DFT results

Crystal, Symmetry, System, Theory, Remark, Result, measured
BaAuInO4, P21/c, -, "the learned potential PET-MAD, at its own relaxed structure and not DFT's", -, "V0 (MLIP-relaxed structure) 15.55 Å³/atom; E_f (MLIP energies, MLIP-relaxed geometries) -1.638 eV/atom; formation energy with respect to competing phases, with relaxations and energies from the same ML interatomic potential 63 meV atom⁻¹", -
Ca3Pm3TlGeN2, R-3m, -, r2SCAN+rVV10, -, K0 73 GPa, -
Na4Mn2Sc3RhO10, P3m1, -, HSE06 hybrid DFT, -, formation enthalpy -2.42 eV/atom, -
Ti5Te6, C2/m, -, "a learned potential, on a structure that the potential relaxed and DFT didn't", -, "volume of the MLFF-optimized structure without DFT optimization 23.19 Å³/atom; E_f (MLIP energy and geometry, not DFT-relaxed) -0.656 eV/atom; MLP-predicted formation energy with respect to competing phases for a structure relaxed by the MLP only, without DFT 167 meV atom⁻¹", -
potassium hexafluoroantimonate (KSbF6), Fm-3m, (1 1 0) face, r2SCAN meta-GGA, -, specific surface energy 0.15 J/m2, -
TiTa3N6, Ia-3, -, r2SCAN meta-GGA, -, V/N 11.4 Å³/atom, -
K3Ni3Ta3SiO17, P3m1, -, r2SCAN meta-GGA, -, formation enthalpy -2.18 eV/atom, -
CoPd11Si4, Pm, -, r2SCAN meta-GGA, -, formation enthalpy -0.54 eV/atom, -
zirconium dioxide (ZrO2), C2/c, -, r2SCAN meta-GGA, -, computed band gap Eg 4.68 eV, ZrO2 (phase not stated): band gap 5.8 eV (indirect)
Ca2Y2O5, R-3m, -, r2SCAN meta-GGA, -, V/N 13.9 Å³/atom, -
In3B4, C2/m, -, DFT (PBEsol), -, magnetic moment per atom 0.00 μB/atom, -
Sn2SbO6, P-1, -, r2SCAN+rVV10, -, V/N 12.3 Å³/atom, -
Cu2PtSi, Pnma, -, r2SCAN meta-GGA, -, magnetic moment per atom 0.00 μB/atom, -
PrZn3MnN4, I4/m, -, r2SCAN meta-GGA, 4f levels left out, computed band gap Eg 0.00 eV, -
Lu2Co15Ru2, Cm, -, r2SCAN meta-GGA, -, formation enthalpy -0.07 eV/atom, -
SrZnSn5, Cc, -, r2SCAN meta-GGA, -, V/N 32.4 Å³/atom, -